First-principles data

crystal & space group & system & functional & remark & result \\
\hline
SrCaIr2O6 & Amm2 & - & SevenNet-l3i5 (machine-learned potential) & - & heat of formation -1.65 eV atom⁻¹ \\
PbC2O4 & P-1 & sheet, 2 layers & r2SCAN+rVV10 & - & calculated smallest direct gap 3.225 eV \\
In6P5As & Cm & - & PET-MAD-S 1.6 (machine-learned potential) & without LO-TO splitting & highest phonon wavenumber at q = 0 (without LO–TO splitting) 327 1/cm \\
Al2SbAs & P-4m2, #115 & - & GGA-PBE & - & largest normal-mode wavenumber at the simulation cell's Brillouin-zone center 359.9 1/cm \\